Simulation summary

Calculations on AuCuHg2Si2 (F222) (at 10 GPa) with SevenNet-l3i5 (machine-learned potential) yield an atomic volume of 17.0 A^3/atom.
Calculations on N3NbTi2 (I4/mmm) (under biaxial strain of +0.75% in the (001) plane) with PET-OMat-S (machine-learned potential) yield a strain energy of 2.072 meV atom⁻¹ and an average in-plane stress (σ_xx + σ_yy)/2 (tensile > 0) of 4.277 GPa.
With GGA-PBEsol, we obtain for Ag2CuNi (P4/mmm) (at 16 GPa) a D(E) averaged from about 0.2 eV below to about 0.2 eV above E_F of 0.507 states/eV per atom.
With PBE+D3, we obtain for ordered Sn0.5Si0.5O2 (Cmmm) (under biaxial strain of +1% in the (001) plane) an atomic volume of 10.3 A^3/atom.
With WC, we obtain for zinc-blende SZn (F-43m) (+2% biaxial (111) strain at constant perpendicular cell length) a strain energy of 8.664 meV atom⁻¹ and an average in-plane stress (σ_xx + σ_yy)/2 (tensile > 0) of 3.350 GPa.
Calculations on zinc-blende OZn with BLYP yield a calculated min. direct gap of 0.700 eV. Experimentally, OZn (F-43m) has a band gap of 3.27 eV (zinc blende).
With SCAN, we obtain for PtCoO2 (R-3m) (remark: doubtful: it includes the strain energy of another functional's geometry) an enthalpy of formation of -1.23 eV/atom.
With HSE06@PBE, we obtain for A-type Y2O3 (P-3m1) (+1% biaxial strain in the (0001) plane) a calculated min. direct gap of 6.045 eV. Experimentally, unstrained Y2O3 (Ia-3) has a band gap of 5.6 eV (approximate value).